Formula & Case & Functional & Remark & Result \\
\hline
amorphous InGaZnO$_4$ surface with OH at an areal density of 6.9 nm⁻² & surface Ga atom (bonded to 5 O; 4.4 Å below the adsorbate-free surface's top heavy atom) beside intact adsorbed MgCp2, adsorbate coverage of 0.86 per nm² & r2SCAN ΔSCF on r2SCAN+rVV10 geometries & its lab check passed, but had no case like this; one small patch, and a learned potential made the glass; the surface is metastable, as it has a lower form; partly dissociated, with a bond stretched by over 18%; a bond of the surface opens & gallium 2p3/2 core-electron binding energy shift (ΔCEBE) from the same level in the substrate 0.24 eV; ΔBE_initial(Ga 2p3/2) vs. substrate peak 0.09 eV; relaxation contribution to the Ga 2p3/2 chemical shift with respect to the substrate peak 0.15 eV \\
TiN(111), with a full layer of O in the places of the next N, and H on one O in three & Ga atom (bonded to 3 C, and to O of the surface) of intact adsorbed GaMe3, coverage 1.08 per nm² & RPBE ΔSCF on r2SCAN+rVV10 geometries & not checked against measurements; an idealized termination; the hole is probably overscreened in this small cell & core-level Ga 2p3/2 binding-energy shift (relative to Ga bonded to 3 C in gaseous GaMe3, after adding the adsorbate-free surface's work function) -2.96 eV \\
clean Rh(111) & Ga atom (in CH3Ga; bonded to C, and to 3 Rh of the surface) of reacted GaMe3 (split into CH3Ga (on Rh) and 2 × CH3 (on Rh)), adsorbate coverage of 1.01 per nm² & RPBE ΔSCF on r2SCAN+rVV10 geometries & not checked against measurements; other products may be lower & core-level Ga 2p3/2 binding-energy shift (relative to Ga bonded to 3 C in gaseous GaMe3, after adding the adsorbate-free surface's work function) -1.92 eV \\
surface-hydroxylated (0001) α-Al$_2$O$_3$ (areal density of bridging OH = 15.3 nm⁻²) & Ga atom (bonded to 3 C, and to O of the surface) of intact adsorbed GaEt3, adsorbate coverage of 0.73 per nm² & HSE06 ΔSCF on r2SCAN+rVV10 geometries & not checked against measurements & core-level Ga 2p3/2 binding-energy shift (relative to Ga bonded to 3 C in gaseous GaEt3) -2.09 eV \\
bare (010) β-Ga$_2$O$_3$ & surface Ga atom (bonded to 3 O; 0.4 Å below the surface's top heavy atom; one of 4 alike) & HSE06 ΔSCF on r2SCAN+rVV10 geometries & its lab check passed, but had no case like this; the surface is metastable, as it has a lower form & gallium 2p3/2 core-electron binding energy shift (ΔCEBE) from the same level in the substrate 0.51 eV \\
bare GaSb (110) substrate & surface Ga atom (bonded to 3 Sb; 0.8 Å below the surface's top heavy atom; one of 6 alike) & PBEsol ΔSCF on r2SCAN+rVV10 geometries & the substrate's Ga line converged slowly; less sure, as electrons probably drifted into a level that the hole pulls down & gallium 2p3/2 core-electron binding energy shift (ΔCEBE) from the same level in the substrate 0.19 eV \\
bare (0001) β-Si$_3$N$_4$ & Ga atom (bonded to 3 N of the surface) of reacted GaMe3 (split into Ga (on N) and 3 × CH3 (on Si)), adsorbate coverage of 0.67 per nm² & PBEsol ΔSCF on r2SCAN+rVV10 geometries & not checked against measurements; the surface is metastable, as it has a lower form; other products may be lower & Ga 2p3/2 BE shift vs. Ga with 3 C neighbors in gaseous Me3Ga 0.66 eV \\
clean Mo(110) & Ga atom (in C4H10Ga; bonded to 2 C, and to 4 Mo of the surface) of reacted GaEt3 (split into C4H10Ga (on Mo) and C2H5 (on Mo)), adsorbate coverage of 0.89 per nm² & PBEsol ΔSCF on r2SCAN+rVV10 geometries & not checked against measurements; other products may be lower & core-level Ga 2p3/2 binding-energy shift (relative to Ga bonded to 3 C in gaseous GaEt3, after adding the adsorbate-free surface's work function) -1.92 eV \\
clean Al(111) & Ga atom (in C2H6Ga; bonded to 2 C, and to 2 Al of the surface) of reacted GaMe3 (split into C2H6Ga (on Al) and CH3 (on Al)), adsorbate coverage of 0.91 per nm² & PBEsol ΔSCF on r2SCAN+rVV10 geometries & not checked against measurements; other products may be lower & core-level Ga 2p3/2 binding-energy shift (relative to Ga bonded to 3 C in gaseous GaMe3, after adding the adsorbate-free surface's work function) -2.79 eV \\
hydrogen-passivated Si$_{0.5}$Ge$_{0.5}$(100)-2×1 surface (one H on each dimer atom) & Ga atom (in C2H6Ga; bonded to 2 C, and to Ge of the surface) of reacted GaMe3 (split into C2H6Ga (on Ge) and CH3 (on Si)), adsorbate coverage of 0.82 per nm² & HSE06 ΔSCF on r2SCAN+rVV10 geometries & not checked against measurements; one random arrangement of the alloy; other products may be lower & Ga 2p3/2 BE shift vs. Ga with 3 C neighbors in gaseous Me3Ga -1.13 eV \\
bare GaAs (110) substrate & surface Ga atom (bonded to 3 As, and to Cl of the adsorbate; 0.3 Å below the adsorbate-free surface's top heavy atom) beside reacted HCl (split into Cl (on Ga) and H (on As)), adsorbate coverage of 0.74 per nm² & r2SCAN ΔSCF on r2SCAN+rVV10 geometries & its lab check passed, but had no case like this; other products may be lower & gallium 2p3/2 core-electron binding energy shift (ΔCEBE) from the same level in the substrate -0.26 eV; ΔBE_initial(Ga 2p3/2) vs. substrate peak -0.62 eV; relaxation contribution to the Ga 2p3/2 chemical shift with respect to the substrate peak 0.36 eV \\
gaseous triethylgallium (GaEt3) & Ga atom (bonded to 3 C), free gas-phase molecule & r2SCAN ΔSCF on r2SCAN+rVV10 geometries & its lab check passed, but lacked some of these elements & Ga 2p3/2 BE shift vs. Ga with 3 C neighbors in gaseous Me3Ga -0.40 eV; initial-state part of the Ga 2p3/2 shift (relative to Ga bonded to 3 C in gaseous GaMe3) -0.13 eV; final-state (screening) part of the Ga 2p3/2 shift (relative to Ga bonded to 3 C in gaseous GaMe3) -0.27 eV \\
silanol-terminated SiO$_2$ (α-cristobalite, (101) face) with 4.9 single ≡Si–OH sites per nm² & Ga atom (bonded to 3 C, and to O of the surface) of intact adsorbed GaMe3, adsorbate coverage of 0.61 per nm² & PBEsol ΔSCF on r2SCAN+rVV10 geometries & not checked against measurements & Ga 2p3/2 BE shift vs. Ga with 3 C neighbors in gaseous Me3Ga -1.24 eV \\
bare GaN (10$\bar{1}$0) substrate & surface Ga atom (bonded to 4 N; 0.8 Å below the surface's top heavy atom; one of 6 alike) & PBEsol ΔSCF on r2SCAN+rVV10 geometries & its lab check passed, but had no case like this & gallium 2p3/2 core-electron binding energy shift (ΔCEBE) from the same level in the substrate -0.31 eV \\
hydroxylated wurtzite ZnO(0001), with 5.6 bridging OH per nm² & Ga atom (in C2H6GaO; bonded to O and C, and to 2 O of the surface) of the adsorbed product of the step O-GaEt2* + H2O → O-GaEt(OH)* + C2H6 (earlier: GaEt3 binds at O-H and loses Et as C2H6), coverage 0.92 per nm² & PBEsol ΔSCF on r2SCAN+rVV10 geometries & not checked against measurements; the slab has an unscreened polarization field; the product may have lower forms & core-level Ga 2p3/2 binding-energy shift (relative to Ga bonded to 3 C in gaseous GaEt3) -2.59 eV \\
clean ($\bar{1}$11)-oriented monoclinic HfO$_2$ surface & Ga atom (bonded to 3 C, and to O of the surface) of intact adsorbed GaEt3, adsorbate coverage of 0.76 per nm² & HSE06 ΔSCF on r2SCAN+rVV10 geometries & not checked against measurements & core-level Ga 2p3/2 binding-energy shift (relative to Ga bonded to 3 C in gaseous GaEt3) -1.69 eV \\